When an O atom (bonded to O and Hf of the surface; accepting an H bond from O) of adsorbed atomic O on (001)-oriented monoclinic HfO2 after surface hydroxylation (7.6 × 10¹⁴ OH/cm² in bridging sites) (surface coverage 0.95 nm⁻²) is calculated with r²SCAN on r²SCAN+rVV10 geometries, the Bader charge of O (ground state) is -0.61 e.

When an O atom (in a molecule with no bond to the surface; bonded to C; accepting 2 H bonds from O) of intact adsorbed EtCOOH on (0001)-oriented α-Al2O3 with its surface hydroxylated to 15.3 bridging OH per nm² (surface coverage 0.73 nm⁻²) is calculated with r²SCAN on r²SCAN+rVV10 geometries, the Bader charge of O (ground state) is -1.24 e, the Bader charge of O (with the core hole, counting its charge) is -0.70 e and the adsorbate's gain of Bader electrons with the core hole (which overstates the charge transfer) is 0.09.

We ran r²SCAN on r²SCAN+rVV10 geometries on a surface O atom (bonded to H and Zr, and to Mo of the adsorbate; 0.2 Å above the adsorbate-free surface's top heavy atom) beside intact adsorbed MoOCl4 on hydroxylated monoclinic ZrO2(-111), with 4.5 bridging OH per nm² (coverage 0.75 per nm²) (remark: a bond of the surface opens) and found that its Bader charge of O (ground state) is -1.23 e and its Bader charge of O (with the core hole, counting its charge) is -0.82 e.

When an O atom (in O2; bonded to O, and to 2 Pt of the surface) of reacted O3 (split into O2 (on Pt) and O (on Pt)) on bare Pt(111) (coverage 0.94 per nm²) is calculated with r²SCAN on r²SCAN+rVV10 geometries (remark: other products may be lower), the Bader charge of O (ground state) is -0.35 e, the Bader charge of O (with the core hole, counting its charge) is -0.31 e and the adsorbate's gain of Bader electrons with the core hole (which overstates the charge transfer) is 0.89.

We ran r2SCAN meta-GGA on hafnium replacing gallium paired with the oxygen self-interstitial in monoclinic gallium sesquioxide (charge +1, on the Ga site with 6 O at 1.94 to 2.07 Å and the O site with 3 Ga at 1.84 to 1.94 Å, atom: O with 1 O at 1.54 Å, 1 Ga at 2.05 Å and 1 Hf at 2.12 Å, part of the defect) and found that its Bader charge of O (ground state) is -0.67 e.

When an O atom (in C5H9O2; bonded to C, and to Si of the surface; accepting an H bond from O) of reacted acetylacetone (enol) (turned into C5H9O2 (with H from the slab, on Si)) on α-cristobalite SiO2(101) with 4.9 Si-H groups per nm² (surface coverage 0.61 nm⁻²) is calculated with r²SCAN on r²SCAN+rVV10 geometries (remark: other products may be lower), the Bader charge of O (ground state) is -1.39 e, the Bader charge of O (with the core hole, counting its charge) is -0.80 e and the adsorbate's gain of Bader electrons with the core hole (which overstates the charge transfer) is 0.15.

We ran r²SCAN on r²SCAN+rVV10 geometries on a surface O atom (bonded to H and 3 La, and to Hf of the adsorbate; donating an H bond to O; 0.1 Å below the adsorbate-free surface's top heavy atom) beside the adsorbed product of the step O-Hf(NMe2)3* + H2O → O-Hf(NMe2)2(OH)* + HNMe2 (earlier: Hf(NMe2)4 binds at O-H and loses NMe2 as HNMe2) on hydroxylated hexagonal La2O3(0001), with 10.0 OH per nm² (coverage 0.83 per nm²) (remark: one of several forms of this termination; the surface is metastable, as it has a lower form; the product may have lower forms; a little less sure, as it converged slowly) and found that its Bader charge of O (with the core hole, counting its charge) is -0.85 e.

When a surface O atom (bonded to H and 2 Zn; donating an H bond to O; 0.1 Å above the adsorbate-free surface's top heavy atom) beside the adsorbed product of the step O-In(NMe2)2* + H2O → O-In(NMe2)(OH)* + HNMe2 (earlier: In(NMe2)3 monomer binds at O-H and loses NMe2 as HNMe2) on hydroxylated wz-ZnO(0001) (5.6 μ-OH nm⁻²) (surface coverage 0.92 nm⁻²) is calculated with r²SCAN on r²SCAN+rVV10 geometries (remark: the slab has an unscreened polarization field; the product may have lower forms), the Bader charge of O (ground state) is -1.29 e and the Bader charge of O (with the core hole, counting its charge) is -0.85 e.

When titanium replacing hafnium paired with hydrogen in an interstitial position in hafnon (hafnium(IV) silicate) (charge +1, atom: O with 1 H at 0.99 Å, 1 Si at 1.71 Å, 1 Ti at 2.30 Å and 1 Hf at 2.46 Å, 1.0 Å from the defect) is calculated with r2SCAN meta-GGA, the Bader charge of O (ground state) is -1.46 e and the change in the Bader charge of O (from the perfect crystal) is 0.02 e.

We ran r²SCAN on r²SCAN+rVV10 geometries on an O atom (bonded to H and C, and to Ga of the surface) of intact adsorbed iPrOH on clean In0.5Ga0.5As(110) surface (surface coverage 0.69 nm⁻²) (remark: the alloy is an ordered stand-in) and found that its Bader charge of O (ground state) is -1.23 e, its Bader charge of O (with the core hole, counting its charge) is -0.81 e and its adsorbate's gain of Bader electrons with the core hole (which overstates the charge transfer) is 0.26.

We ran r2SCAN meta-GGA on nitrogen replacing oxygen paired with tungsten replacing hafnium in ordered Hf0.5Zr0.5O2 (Pc) (polar orthorhombic phase, Hf and Zr in alternate (001) planes, charge +3, on the O site with 2 Hf at 2.04 to 2.13 Å and 1 Zr at 2.17 Å, atom: O with 1 N at 1.47 Å, 1 Hf at 2.20 Å, 1 W at 2.22 Å and 1 Zr at 2.41 Å, 1.5 Å from the defect) and found that its Bader charge of O (ground state) is -0.88 e and its change in the Bader charge of O (from the perfect crystal) is 0.44 e.

When mercury replacing titanium in tetragonal strontium titanium trioxide (I4/mcm) (in the q = -2 charge state) is calculated with r2SCAN meta-GGA, the Bader charge of O (mean over 6 atoms 2.2 Å from the defect's centre) is -1.22 e, the Bader charge of Sr (one atom 3.3 Å from the defect's centre) is 1.62 e, the Bader charge of Sr (mean over 6 atoms 3.4 Å from the defect's centre) is 1.62 e, the Bader charge of Sr (one atom 3.5 Å from the defect's centre) is 1.62 e, the Bader charge of Ti (mean over 5 atoms 3.9 Å from the defect's centre) is 2.27 e and the Bader charge of Ti (one atom 4.0 Å from the defect's centre) is 2.27 e.

When an O atom (in CO2; bonded to C, and to Si of the surface) of reacted CO2 (inserted into a surface Si-Si bond) on F-terminated Si(100)-(2×1) (one F per dimer atom) (surface coverage 0.85 nm⁻²) is calculated with r²SCAN on r²SCAN+rVV10 geometries (remark: other products may be lower), the Bader charge of O (ground state) is -1.39 e, the Bader charge of O (with the core hole, counting its charge) is -0.81 e and the adsorbate's gain of Bader electrons with the core hole (which overstates the charge transfer) is 0.36.

When a surface O atom (bonded to Cu, and to C and Zn of the adsorbate; 1.1 Å above the adsorbate-free surface's top heavy atom) beside reacted ZnEt2 (split into C2H5Zn (on Cu and O) and C2H5O (with O from the slab, with no bond to the surface)) on bare Cu2O(111) (coverage 0.81 per nm²) is calculated with r²SCAN on r²SCAN+rVV10 geometries (remark: another termination may be more stable; the surface is metastable, as it has a lower form; includes a rearrangement of the slab; other products may be lower), the Bader charge of O (ground state) is -1.15 e and the Bader charge of O (with the core hole, counting its charge) is -0.72 e.

When an O atom (in Cl2MoO; bonded to Mo) of the adsorbed product of the step MoO2Cl2 → MoOCl2* + O* on adsorbate-free Cu (111) facet (surface coverage 1.14 nm⁻²) is calculated with r²SCAN on r²SCAN+rVV10 geometries (remark: not fully relaxed in its magnetic state; the product may have lower forms), the Bader charge of O (ground state) is -0.76 e, the Bader charge of O (with the core hole, counting its charge) is -0.57 e and the adsorbate's gain of Bader electrons with the core hole (which overstates the charge transfer) is 0.94.